Simulation summary

| Compound | Symmetry | Theory | Formation energy relative to the convex hull [meV per atom] | E$_{coh}$ [eV atom⁻¹] | Density [g/cm³] | E$_{form}$ (SOC) [eV atom⁻¹] |
|---|---|---|---|---|---|---|
| Sr2AcBiO6 | P21/c | DFT-r2SCAN | 10 | 5.20 | 7.14 | -2.508 |